Within HSE06 on r²SCAN geometries, a Zn atom (neighbours O at 1.91, 2.03 and 2.05 Å; H at 1.66 Å; nearest metal Zn at 2.55 Å; 1.66 Å from the defect) at an O vacancy holding two H (charge 0; as two H on metals; the missing O was bonded to 1 Ga and 3 Zn; nearest metals Ga at 1.7 Å, Zn at 2.2 Å, Zn at 2.4 Å, Zn at 2.5 Å and Zn at 3.3 Å) in amorphous oxide of Ga and Zn in the atomic ratio 1:2 (remark: such values missed their lab check; a learned potential made the glass; includes a lasting rearrangement of the glass) is found to have a ⁶⁷Zn NQCC (C_Q) of -22.1 MHz and an EFG tensor asymmetry of 0.65.

A Zn atom (bonded to 4 O; 2.14 Å from the defect) at an O vacancy (charge 0; the missing O was bonded to 1 In, 1 Ga and 2 Zn; nearest metals In at 1.6 Å, Ga at 1.9 Å, Zn at 2.1 Å, Zn at 2.1 Å and Zn at 3.5 Å) in amorphous InGaZnO_x (In/Ga/Zn molar ratio 1/3/6) was studied in HSE06 on r²SCAN geometries (remark: such values missed their lab check; a learned potential made the glass), where its ⁶⁷Zn NQCC (C_Q) equals 43.3 MHz.

Within LAK on r²SCAN geometries, a Zn atom (bonded to 5 O at 2.00 to 2.40 Å) in amorphous oxide of In and Zn in the atomic ratio 1:5 (defect-free, melt-quenched sample 5) (remark: such values missed their lab check; a learned potential made the glass) is found to have a ⁶⁷Zn NQCC (C_Q) of -11.5 MHz.

A Zn atom (bonded to 4 O at 1.88 to 2.02 Å) in amorphous oxide of In and Zn in the atomic ratio 1:3 (defect-free, melt-quenched sample 6) was studied in LAK on r²SCAN geometries (remark: such values missed their lab check; a learned potential made the glass), where its ⁶⁷Zn NQCC (C_Q) equals 26.4 MHz.

A Zn atom (bonded to 4 O; 3.63 Å from the defect) at an O vacancy holding one H (charge +1; as H on metal; the missing O was bonded to 5 Zn; nearest metals Zn at 1.9 Å, Zn at 2.3 Å, Zn at 2.3 Å, Zn at 2.4 Å and Zn at 2.7 Å) in amorphous Ga-Zn oxide (Ga:Zn = 1:5) was studied in DFT-r2SCAN (remark: such values missed their lab check; a learned potential made the glass), where its ⁶⁷Zn NQCC (C_Q) equals -11.1 MHz and its EFG tensor asymmetry equals 0.60.

A Zn atom (bonded to 4 O at 1.94 to 2.00 Å) in amorphous In-Ga-Zn oxide (In:Ga:Zn = 2:1:3) (defect-free, quenched sample 7) was studied in r²SCAN with semicore states (remark: such values missed their lab check; a learned potential made the glass), where its ⁶⁷Zn NQCC (C_Q) equals -12.9 MHz.

A Zn atom (bonded to 4 O at 1.90 to 2.00 Å) in amorphous oxide of Ga and Zn in the atomic ratio 2:1 (defect-free, melt-quenched sample 5) was studied in r²SCAN with semicore states (remark: such values missed their lab check; a learned potential made the glass), where its ⁶⁷Zn NQCC (C_Q) equals -13.6 MHz.

Within LAK on r²SCAN geometries, a Zn atom (bonded to 3 O and 1 H; to 4 O without the defect; 1.84 Å from the defect) at an O vacancy holding one H (charge +1; as H on metal; the missing O was bonded to 2 Ga and 1 Zn; nearest metals Ga at 1.8 Å, Zn at 2.0 Å, Ga at 3.1 Å, Ga at 3.5 Å and Zn at 3.6 Å) in amorphous oxide of Ga and Zn in the atomic ratio 1:1 (remark: such values missed their lab check; a learned potential made the glass) is found to have a ⁶⁷Zn NQCC (C_Q) of 22.8 MHz.

Within DFT-r2SCAN, a Zn atom (bonded to 3 O and 1 H; to 4 O without the defect; 1.88 Å from the defect) at an O vacancy with one H 3.4 Å away (charge -1; as H on metal; the missing O was bonded to 1 Ga and 3 Zn; the metals nearest to the vacant site are Zn at 1.5 Å, Ga at 1.6 Å, Zn at 2.8 Å, Zn at 3.3 Å and Zn at 3.4 Å) in amorphous InGaZnO_x (In/Ga/Zn molar ratio 1/1/2) (remark: such values missed their lab check; a learned potential made the glass; metals trap two of the electrons, and in HSE06 such forms are almost never as stable as charge +1) is found to have a ⁶⁷Zn NQCC (C_Q) of 34.8 MHz and an EFG tensor asymmetry of 0.07.

A Zn atom (bonded to 3 O and 1 H; to 4 O without the defect; 1.94 Å from the defect) at an O vacancy holding two H (charge +2; as one H on metal and a hydroxyl; the missing O was bonded to 1 In and 3 Zn; nearest metals Zn at 1.9 Å, Zn at 2.0 Å, In at 2.2 Å, Zn at 2.2 Å and Zn at 2.8 Å) in amorphous oxide of In and Zn in the atomic ratio 1:2 was studied in LAK on r²SCAN geometries (remark: such values missed their lab check; a learned potential made the glass), where its ⁶⁷Zn NQCC (C_Q) equals 37.0 MHz.

Within DFT-r2SCAN, a Zn atom (bonded to 4 O; 2.58 Å from the defect) at interstitial H (charge -1; as a hydroxyl; nearest metals Zn at 2.6 Å, Zn at 2.7 Å, Ga at 2.7 Å, In at 2.8 Å and Ga at 2.9 Å) in amorphous InGaZnO_x (In/Ga/Zn molar ratio 1/3/2) (remark: such values missed their lab check; a learned potential made the glass; metals trap two of the electrons, and in HSE06 such forms are almost never as stable as charge +1) is found to have a ⁶⁷Zn NQCC (C_Q) of 29.3 MHz and an EFG tensor asymmetry of 0.24.

Within DFT-r2SCAN, a Zn atom (bonded to 4 O; 3.03 Å from the defect) at an O vacancy holding one H (charge -1; as H on metal; the missing O was bonded to 3 In and 1 Zn; nearest metals In at 2.1 Å, In at 2.1 Å, In at 2.4 Å, Zn at 2.4 Å and Zn at 3.0 Å) in amorphous InGaZnO4 (a-InGaZnO4) (remark: such values missed their lab check; a learned potential made the glass; it may ionize in a larger cell; metals trap two of the electrons, and in HSE06 such forms are almost never as stable as charge +1) is found to have a ⁶⁷Zn NQCC (C_Q) of -15.4 MHz and an EFG tensor asymmetry of 0.79.